| formula | case | theory | remark | Al 2p BE (vs. E$_{F}$, calibrated to one measured line) [eV] |
|---|---|---|---|---|
| amorphous SiO2 between W(110) electrodes with 1.8 more O per nm² | added Al atom (bonded to 4 O at 1.72 to 1.83 Å; 3.0 Å into the amorphous SiO2 from the electrode's outer plane) at Al on Si's site (3.0 Å into the amorphous SiO2 from the electrode's outer plane) in a stack | r2SCAN ΔSCF | atoms' shifts narrowly missed their lab check; one small model of the interface; the stack has a lower, rebuilt form; includes a wider rearrangement of the stack; the oxide's binding energies are probably too high | 74.94 |